Computed values

trigonal Sc2In4O9 (space group P-3c1) | r2SCAN+rVV10 | bulk modulus 185 GPa
monoclinic Ho2Al3Si2 (space group C2/m) | DFT (r2SCAN) | bulk modulus 95 GPa
orthorhombic CsMgAlF6 (space group Imma) | r2SCAN+rVV10 | bulk modulus 71 GPa
KPrO2 (space group R-3m) | DFT (r2SCAN) | bulk modulus 75 GPa
orthorhombic SrCaO2 (space group Pnma) | DFT (r2SCAN) | bulk modulus 92 GPa
monoclinic SrBi2 (space group C2/m) | r2SCAN+rVV10 | bulk modulus 33 GPa
tetragonal Ba5Mg4Au4 (space group I4/m) | DFT (r2SCAN) | bulk modulus 32 GPa
monoclinic TiGeTe6 (space group C2/m) | r2SCAN+rVV10 | bulk modulus 25 GPa